1. La₂Pt₄Zn₃Al (P4̄m2), neutral La on the Pt site (LaPt) (site 2 of 3), supercell size: 30 atoms: DFT-PBEsol electronic DOS in a window of about ±0.4 eV centered on the Fermi energy 0.621 states/eV per atom
2. Pd₅S (P1̄): DFT-PBEsol electronic DOS in a window of about ±0.4 eV centered on the Fermi energy 0.864 states/eV per atom, Voigt–Reuss–Hill shear modulus 45.94 GPa, aggregate Young's modulus Y (VRH) 127.0 GPa, Voigt-Reuss-Hill Poisson ratio ν_VRH 0.382, longitudinal wave velocity of the polycrystalline aggregate 4.720 km/s, speed of sound (shear waves, polycrystal) 2.060 km/s